Computed values

We ran GGA-PBE on Ca on the Sr site (12-fold site) in Pb2Sr3Ba3O2 (P-4m2, No. 115) (8.33% Ca doping) and found that its lattice constant a is 5.388 Å, its lattice constant c is 10.74 Å, its mean distance from the doped site to its 2 nearest neighbours is 2.503 Å and its change in volume per atom is -0.551 %.